## zinc-blende AlAs (F-43m), interstitial Ti, in the growth that favours it most, with chemical potentials relative to the elements of -1.11 eV for Ti
r2SCAN with HSE06 band edges results
remark: a lower state may be missing; not checked against measurements
formation energy E_f of the defect with charge +2 for a Fermi level at the top of the valence band: 0.64 eV
formation energy E_f of the defect with charge +1 for a Fermi level at the top of the valence band: 1.28 eV
formation energy for EF in the middle of the band gap: 2.33 eV

## B-Ta2O5 (C2/c), Sn on Ta's site, in the growth that favours it most, with chemical potentials relative to the elements of -3.41 eV for Sn and -8.07 eV for Ta
r2SCAN with HSE06 band edges results
remark: not checked against measurements
formation energy E_f of the defect with charge 0 for a Fermi level at the top of the valence band: 2.19 eV
formation energy E_f of the defect with charge -1 for a Fermi level at the top of the valence band: 3.12 eV
formation energy for EF in the middle of the band gap: 0.75 eV

## cubic SrTiO3 (Pm-3m), Sb on Sr's site, in the growth that favours it most, with chemical potentials relative to the elements of 0 eV for Sb and -4.91 eV for Sr
r2SCAN with HSE06 band edges results
remark: not checked against measurements
formation energy E_f of the defect with charge +3 for a Fermi level at the top of the valence band: -4.94 eV
formation energy E_f of the defect with charge +2 for a Fermi level at the top of the valence band: -3.12 eV
formation energy E_f of the defect with charge +1 for a Fermi level at the top of the valence band: -2.02 eV
formation energy for EF in the middle of the band gap: -0.35 eV

## h-BN (P63/mmc), Zn on B's site, in the growth that favours it most, with chemical potentials relative to the elements of 0 eV for Zn and -1.77 eV for B
r2SCAN+rVV10 with HSE06 band edges + a polaron self-interaction correction results
remark: not converged with the cell's size; not checked against measurements
formation energy E_f of the defect with charge 0 for a Fermi level at the top of the valence band: 4.63 eV

## hexagonal molybdenum ditelluride, Si interstitial, in the growth that favours it most, with chemical potentials relative to the elements of -0.29 eV for Si
r2SCAN+rVV10 with HSE06 band edges results
remark: a lower state may be missing; not checked against measurements
formation energy E_f of the defect with charge +1 for a Fermi level at the top of the valence band: 1.34 eV
formation energy E_f of the defect with charge 0 for a Fermi level at the top of the valence band: 1.43 eV
formation energy E_f of the defect with charge -2 for a Fermi level at the top of the valence band: 4.69 eV
formation energy for EF in the middle of the band gap: 1.43 eV

## 4H-silicon carbide, Cu dopant on a C site, on the 2a site with 4 Si neighbours at a mean 1.89 Å, with the pure elements as reservoirs
HSE06 results
remark: not checked against measurements
formation energy E_f of the defect with charge -1 for a Fermi level at the top of the valence band: 9.34 eV
formation energy E_f of the defect with charge -2 for a Fermi level at the top of the valence band: 12.38 eV

## magnesium aluminate spinel, Mo dopant on a Mg site, with the pure elements as reservoirs
HSE06 results
remark: a hybrid suits this metal reservoir poorly; not checked against measurements
formation energy E_f of the defect with charge 0 for a Fermi level at the top of the valence band: 7.02 eV
formation energy E_f of the defect with charge -1 for a Fermi level at the top of the valence band: 13.18 eV
formation energy E_f of the defect with charge -2 for a Fermi level at the top of the valence band: 20.18 eV

## monoclinic HfO2 (P21/c), interstitial Cu, in the growth that favours it most, with chemical potentials relative to the elements of 0 eV for Cu
r2SCAN with HSE06 band edges results
remark: a lower state may be missing; not checked against measurements
formation energy E_f of the defect with charge +3 for a Fermi level at the top of the valence band: -3.45 eV
formation energy E_f of the defect with charge +2 for a Fermi level at the top of the valence band: -2.53 eV
formation energy E_f of the defect with charge +1 for a Fermi level at the top of the valence band: -0.23 eV
formation energy E_f of the defect with charge 0 for a Fermi level at the top of the valence band: 4.59 eV
formation energy E_f of the defect with charge -1 for a Fermi level at the top of the valence band: 9.16 eV
formation energy for EF in the middle of the band gap: 2.62 eV

## ordered Ge0.25Si0.75 (P-4m2), F dopant on a Ge site, an ordered alloy, in the growth that favours it most, with chemical potentials relative to the elements of -4.24 eV for F and 0 eV for Ge
r2SCAN with HSE06 band edges results
remark: the defect may not keep this charge in a larger cell; not checked against measurements
formation energy E_f of the defect with charge -2 for a Fermi level at the top of the valence band: 6.21 eV

## InAs (indium arsenide), Mo dopant on an In site, in the growth that favours it most, with chemical potentials relative to the elements of -0.35 eV for Mo and -0.43 eV for In
r2SCAN+rVV10 with HSE06 band edges results
remark: the defect may not keep this charge in a larger cell; not checked against measurements
formation energy E_f of the defect with charge +2 for a Fermi level at the top of the valence band: 2.08 eV

## monoclinic zirconia (P2_1/c), N interstitial, in the growth that favours it most, with chemical potentials relative to the elements of -1.03 eV for N
r2SCAN with HSE06 band edges results
remark: a lower state may be missing; not checked against measurements
formation energy E_f of the defect with charge +3 for a Fermi level at the top of the valence band: 0.05 eV
formation energy E_f of the defect with charge +2 for a Fermi level at the top of the valence band: 1.10 eV
formation energy E_f of the defect with charge +1 for a Fermi level at the top of the valence band: 3.06 eV
formation energy E_f of the defect with charge 0 for a Fermi level at the top of the valence band: 5.44 eV
formation energy E_f of the defect with charge -1 for a Fermi level at the top of the valence band: 7.96 eV
formation energy E_f of the defect with charge -2 for a Fermi level at the top of the valence band: 12.22 eV

## bixbyite indium oxide (Ia-3), B dopant on an O site, with the pure elements as reservoirs
HSE06 results
remark: not checked against measurements
formation energy E_f of the defect with charge +4 for a Fermi level at the top of the valence band: -6.53 eV
formation energy E_f of the defect with charge +3 for a Fermi level at the top of the valence band: -4.66 eV

## C (carbon) (Fd-3m), In on a lattice site, in the growth that favours it most, with chemical potentials relative to the elements of 0 eV for In and 0.12 eV for C
r2SCAN with HSE06 band edges results
remark: not converged with the cell's size; not checked against measurements
formation energy E_f of the defect with charge +1 for a Fermi level at the top of the valence band: 14.38 eV
formation energy E_f of the defect with charge 0 for a Fermi level at the top of the valence band: 15.35 eV
formation energy E_f of the defect with charge -1 for a Fermi level at the top of the valence band: 17.19 eV
formation energy for EF in the middle of the band gap: 14.54 eV

## MgO (Fm-3m), interstitial Cu, in the growth that favours it most, with chemical potentials relative to the elements of 0 eV for Cu
r2SCAN with HSE06 band edges results
remark: a lower state may be missing; not converged with the cell's size; an unsure finite-size correction; not checked against measurements
formation energy E_f of the defect with charge +3 for a Fermi level at the top of the valence band: 2.70 eV

## rutile magnesium fluoride (P4_2/mnm), Zr dopant on a Mg site, in the growth that favours it most, with chemical potentials relative to the elements of 0 eV for Zr and -1.38 eV for Mg
r2SCAN with HSE06 band edges results
remark: an unsure finite-size correction; not checked against measurements
formation energy E_f of the defect with charge +2 for a Fermi level at the top of the valence band: -10.51 eV
formation energy for EF in the middle of the band gap: -1.04 eV

## Dy2O3 (dysprosium oxide) (Ia-3), Na interstitial, in the growth that favours it most, with chemical potentials relative to the elements of 0 eV for Na
r2SCAN with HSE06 band edges results
remark: a lower state may be missing; the guest's 4f shell is frozen; not checked against measurements
formation energy E_f of the defect with charge +1 for a Fermi level at the top of the valence band: -2.25 eV
formation energy for EF in the middle of the band gap: 0.48 eV

## 3R-MoS2 (R3m), Zn on Mo's site, in the growth that favours it most, with chemical potentials relative to the elements of -1.95 eV for Zn and -2.97 eV for Mo
r2SCAN+rVV10 with HSE06 band edges results
remark: an unsure finite-size correction; not checked against measurements
formation energy E_f of the defect with charge -3 for a Fermi level at the top of the valence band: 7.06 eV
formation energy E_f of the defect with charge -4 for a Fermi level at the top of the valence band: 8.84 eV

## ordered Hf0.5Zr0.5O2 (P2_1), Na interstitial, an ordered alloy, in the growth that favours it most, with chemical potentials relative to the elements of -0.13 eV for Na
r2SCAN with HSE06 band edges + a polaron self-interaction correction results
remark: a lower state may be missing; not checked against measurements
formation energy E_f of the defect with charge 0 for a Fermi level at the top of the valence band: 4.19 eV

## beta-Si3N4 (P63/m), interstitial Al, with the pure elements as reservoirs
HSE06 results
remark: a lower state may be missing; the guest may have taken a host atom's site; not checked against measurements
formation energy E_f of the defect with charge 0 for a Fermi level at the top of the valence band: 4.50 eV
formation energy E_f of the defect with charge -1 for a Fermi level at the top of the valence band: 8.65 eV

## cubic boron arsenide (F-43m), N interstitial, in the growth that favours it most, with chemical potentials relative to the elements of -2.5 eV for N
r2SCAN with HSE06 band edges results
remark: a lower state may be missing; not checked against measurements
formation energy E_f of the defect with charge +1 for a Fermi level at the top of the valence band: 5.46 eV
formation energy E_f of the defect with charge 0 for a Fermi level at the top of the valence band: 6.11 eV
formation energy E_f of the defect with charge -1 for a Fermi level at the top of the valence band: 7.10 eV
formation energy for EF in the middle of the band gap: 6.11 eV

## rutile titanium dioxide (P4_2/mnm), F dopant on an O site, in the growth that favours it most, with chemical potentials relative to the elements of -4.1 eV for F and -3.71 eV for O
r2SCAN with HSE06 band edges results
remark: not checked against measurements
formation energy E_f of the defect with charge +1 for a Fermi level at the top of the valence band: -3.14 eV
formation energy for EF in the middle of the band gap: -1.45 eV

## InSb (indium antimonide), Mo interstitial, in the growth that favours it most, with chemical potentials relative to the elements of 0 eV for Mo
r2SCAN+rVV10 with HSE06 band edges results
remark: an unsure finite-size correction; a lower state may be missing; not checked against measurements
formation energy E_f of the defect with charge +2 for a Fermi level at the top of the valence band: 2.92 eV
formation energy E_f of the defect with charge +1 for a Fermi level at the top of the valence band: 3.00 eV
formation energy for EF in the middle of the band gap: 3.18 eV

## CdTe (cadmium telluride), Au dopant on a Cd site, with chemical potentials relative to the elements of 0 eV for Au and 0 eV for Cd
r2SCAN+rVV10 with HSE06 band edges results
remark: not checked against measurements
formation energy E_f of the defect with charge -1 for a Fermi level at the top of the valence band: 2.44 eV
formation energy for EF in the middle of the band gap: 1.65 eV

## tetragonal BaTiO3 (P4mm), interstitial Mg, in the growth that favours it most, with chemical potentials relative to the elements of -0.55 eV for Mg
r2SCAN with HSE06 band edges results
remark: the perfect host is probably unstable at 0 K; a lower state may be missing; not checked against measurements
formation energy E_f of the defect with charge +2 for a Fermi level at the top of the valence band: -3.53 eV
formation energy for EF in the middle of the band gap: -0.22 eV